| compound | method | remark | result |
|---|---|---|---|
| NO substituting for S in freestanding monolayer 2H-MoS₂ | HSE06 | the same atoms are lower as another defect; not checked against measurements | formation energy when neutral (from N2 gas, O2 gas and α-S) 1.79 eV |
| P on S's site in free-standing monolayer 1T-PtS2 | HSE06 | a hybrid suits the metal reservoir poorly; not checked against measurements | formation energy when neutral (from black P and α-S) 1.12 eV |
| Al_BV_N in an unsupported honeycomb BN monolayer (h-BN) | HSE06 | not checked against measurements | formation energy when neutral (from fcc Al, α-B and N2 gas) 7.58 eV |
| Ge substitutional at the Ga site of freestanding single-layer GaS | r²SCAN+rVV10 | a lower bound, as the guest's own compounds aren't counted; not checked against measurements | neutral-state formation energy, Ga-rich, relative to Ge in the cubic diamond structure (Fd-3m) 2.20 eV; neutral-state formation energy, S-rich, relative to Ge in the cubic diamond structure (Fd-3m) 0.74 eV |
| Sb_Mo in free-standing monolayer 2H-MoSe₂ | r²SCAN+rVV10 | a lower bound, as the guest's own compounds aren't counted; not checked against measurements | E^f[D^0] at the Mo-rich limit, with solid Sb as the Sb reservoir 4.79 eV; E^f[D^0] at the Se-rich limit, with solid Sb as the Sb reservoir 2.74 eV |
| Pt_Pd substitutional impurity in unsupported 2D penta-PdS₂ | r²SCAN+rVV10 | a lower bound, as the guest's own compounds aren't counted; not checked against measurements | E^f(q = 0) at the S-rich limit, Pt chemical potential set by bulk fcc Pt -0.76 eV; E^f(q = 0) at the Pd-rich limit, Pt chemical potential set by bulk fcc Pt -0.12 eV |
| Pb_Se in free-standing monolayer 2H-WSe₂ | r²SCAN+rVV10 | a lower bound, as the guest's own compounds aren't counted; not checked against measurements | E^f(q = 0) at the W-rich limit, Pb chemical potential set by bulk fcc Pb 2.17 eV; E^f(q = 0) at the Se-rich limit, Pb chemical potential set by bulk fcc Pb 2.98 eV |
| CO substituting for Te in freestanding monolayer 2H-MoTe₂ | rev-vdW-DF2 | not checked against measurements | formation energy when neutral (from graphite, O2 gas and solid Te) 0.01 eV |
| OH-substituted 1T-SnS₂ single layer, OH on the S sublattice, free-standing | rev-vdW-DF2 | depends on the cell's size; not checked against measurements | formation energy when neutral (from O2 gas, H2 gas and α-S) -1.81 eV |
| H substitutional at the Se site of freestanding single-layer 1T-HfSe₂ | HSE06 | depends on the cell's size; a lower bound, as the guest's own compounds aren't counted; not checked against measurements | formation energy in charge state 0, Hf-rich conditions, with H in equilibrium with H₂ gas 0.26 eV; formation energy in charge state 0, Se-rich conditions, with H in equilibrium with H₂ gas 2.59 eV |
| La on W's site in free-standing monolayer 2H-WS2 | r²SCAN+rVV10 | not checked against measurements | formation energy when neutral (from double-hcp La and bcc W) 2.33 eV |
| single Bi vacancy in a freestanding BiOCl monolayer | rev-vdW-DF2 | the same atoms are lower as another defect; its spin or shape changed in this method; not checked against measurements | E_f(q = 0), referenced to bulk Bi 6.81 eV |
| Ti substitutional at the Pt site of freestanding single-layer 1T-PtSe₂ | HSE06 | a hybrid suits the metal reservoir poorly; not checked against measurements | formation energy when neutral (from hcp Ti and fcc Pt) -1.84 eV |
| oxygen substituting for sulfur in a free-standing black-phosphorus-like puckered SnS monolayer | HSE06 | depends on the cell's size; not checked against measurements | neutral formation energy from O₂ gas and α-S -1.21 eV |
| free-standing GaSe monolayer with an Ni adatom | r²SCAN+rVV10 | the same atoms are lower as another defect; not checked against measurements | defect formation energy in the neutral charge state, with the Ni chemical potential set by fcc Ni 2.47 eV |
| Al substitutional at the Hf site of freestanding single-layer 1T-HfS₂ | rev-vdW-DF2 | depends on the cell's size; a carrier spreads over the cell; not checked against measurements | formation energy when neutral (from fcc Al and hcp Hf) 3.05 eV |
| an adatom of P on free-standing monolayer phosphorene | rev-vdW-DF2 | not checked against measurements | formation energy when neutral (from black P) 1.49 eV; formation energy when neutral (with P from the monolayer itself) 1.38 eV |
| Ti adatom on freestanding monolayer 1T-ZrS₂ | r²SCAN+rVV10 | not checked against measurements | formation energy in the 0 charge state from hcp Ti 0.18 eV |
| Be substitutional at the In site of freestanding single-layer InSe | rev-vdW-DF2 | not checked against measurements | formation energy when neutral (from hcp Be and solid In) 0.73 eV |